DFT results

We ran r2SCAN on a substitutional Hg impurity at the Li site (2-fold site) in hexagonal Li3As [P6/mmm] (1 out of 24) (remark: doubtful: it includes the strain energy of another functional's geometry) and found that its substitutional energy is 1.40 eV.